r2SCAN meta-GGA gives the K4Mo2O6S2·3H2O (001) surface [C2/c] (OH termination above K) a theoretical gap at face of 3.35 eV.